Calculated properties

According to r2SCAN-D4/SMD//B3LYP-D4 with no outer waters, the formation of [Ce(C<sub>6</sub>H<sub>4</sub>O<sub>2</sub>)<sub>2</sub>(C<sub>6</sub>H<sub>5</sub>O<sub>2</sub>)(OH)]³⁻ and 3 H<sub>2</sub>O from [Ce(C<sub>6</sub>H<sub>4</sub>O<sub>2</sub>)<sub>2</sub>(H<sub>2</sub>O)<sub>4</sub>]⁻ and C<sub>6</sub>H<sub>4</sub>O<sub>2</sub>²⁻ in water (ligand, in any protonation state: catecholate) (remark: the same calculation in ωB97M-V/SMD missed its lab check; the method's mean absolute error on like measurements is 10.1 log units; Ce's f orbital was held fixed, which can move it by several kJ/mol) has a log10 of the binding constant at 25 °C of 12.8.

According to ωB97M-V/C-PCM//B3LYP-D4 with no outer waters, the reaction [Pd(C<sub>3</sub>H<sub>2</sub>O<sub>4</sub>)(H<sub>2</sub>O)<sub>2</sub>] + C<sub>3</sub>H<sub>2</sub>O<sub>4</sub>²⁻ ⇌ [Pd(C<sub>3</sub>H<sub>2</sub>O<sub>4</sub>)<sub>2</sub>]²⁻ + 2 H<sub>2</sub>O in aqueous solution (ligand, in any protonation state: malonate) (remark: the same calculation in ωB97M-V/SMD missed its lab check) has a log10 of the binding constant at 25 °C of 22.2.

At the r2SCAN-D4/SMD//B3LYP-D4 with no outer waters level, the complexation equilibrium [Ge(H<sub>2</sub>O)<sub>4</sub>]²⁺ + C<sub>2</sub>H<sub>3</sub>O<sub>2</sub>⁻ ⇌ [Ge(C<sub>2</sub>H<sub>4</sub>O<sub>2</sub>)(OH)(H<sub>2</sub>O)]⁺ + 2 H<sub>2</sub>O in water (ligand, in any protonation state: acetate) (remark: the same calculation in ωB97M-V/SMD missed its lab check; the method's mean absolute error on like measurements is 10.1 log units) shows a log10 of the binding constant at 25 °C of 18.2.

At the ωB97M-V/SMD//B3LYP-D4 with 12 explicit outer waters plus a DLPNO-CCSD(T) correction found without them level, the aqueous ligand substitution [Ga(H<sub>2</sub>O)<sub>6</sub>]³⁺ + C<sub>4</sub>H<sub>13</sub>N<sub>3</sub> → [Ga(C<sub>4</sub>H<sub>13</sub>N<sub>3</sub>)(H<sub>2</sub>O)<sub>3</sub>]³⁺ + 3 H<sub>2</sub>O (ligand, in any protonation state: diethylenetriamine) (remark: the same calculation in ωB97M-V/SMD missed its lab check; the method's mean absolute error on like measurements is 2.3 log units) shows a log10 of the binding constant at 25 °C of 18.6.